DFT results

Crystal; Symmetry; Method; Result; measured
GdCo₂In; Pmma; r²SCAN; formation energy -0.27 eV per atom; -
AgInSnS4; Imma; r²SCAN; "shear modulus 23.9 GPa; Young's modulus 64.5 GPa; Poisson ratio 0.35; density 4.92 g/cm³; hydrostatic bulk modulus 70.5 GPa; universal anisotropy index 1.4"; AgInSnS4 (cubic, Fd-3m): density 4.91 g/cm³